Simulation summary

Calculations on the (102) surface of AgCuAl2Se4 (I-4) with r2SCAN yield a surface energy σ of 0.49 J/m^2.
With r2SCAN, for its lowest face, we obtain for ZrMg6S8 (No. 225) a surface formation energy per unit area of 0.51 J/m^2.
Calculations on the OsHf5Sb2(100) surface (No. 140) (slab: large) with BEEF-vdW, on RPBE's structures yield a ΔE_ads of O* (DFT, BEEF-vdW) of -3.14 eV.
With r2SCAN, we obtain for MnAu2 (I4/mmm) a K_0 of 131 GPa.
With r2SCAN, we obtain for Ni3NaO4 (No. 2) a formation enthalpy of -1.25 eV atom⁻¹.
Calculations on W8ZnBa7O32 (No. 1) (without spin polarization) with B3LYP yield a formation enthalpy of -2.79 eV atom⁻¹.
Calculations on Zr2Ca3O7 (No. 63) with r2SCAN yield a density of 4.20 g/cm³, a formation energy with respect to competing phases of 61 meV per atom and an E_coh per atom of 6.60 eV atom⁻¹.
With r2SCAN, we obtain for CaAg24Mg7F48 (P-1) a formation enthalpy of -2.00 eV atom⁻¹.
Calculations on CdPd5S (No. 123) with r2SCAN yield a formation enthalpy of -0.33 eV atom⁻¹.
Calculations on Sn2Pd2Ba3 (No. 57) with r2SCAN yield a minimum swap energy ΔE_swap over pairs of unlike atoms of 0.83 eV.
With r2SCAN, we obtain for Co12Ca2P7 (No. 174) a formation enthalpy of -0.63 eV atom⁻¹.
Calculations on CuNi6Zr2 (No. 12) with r2SCAN yield a formation enthalpy of -0.36 eV atom⁻¹.
With r2SCAN, we obtain for green phase CuGd2BaO5 a site magnetic moment (max.) of 6.86 μB, a J_s of 0.00 T and an energy gain of the FM state over the most stable alternative spin configuration of -8 meV per magnetic atom.
With r2SCAN, we obtain for HfTi3Si2 (Fmm2) a computed band gap of 0.00 eV.
With r2SCAN, we obtain for the (101) surface of Ta2NbPd3 (Pmma) a surface energy σ of 2.22 J/m^2.
With r2SCAN, we obtain for Mg2OSe (No. 122) an elastic shear modulus of 27 GPa and a tensile modulus of 72 GPa.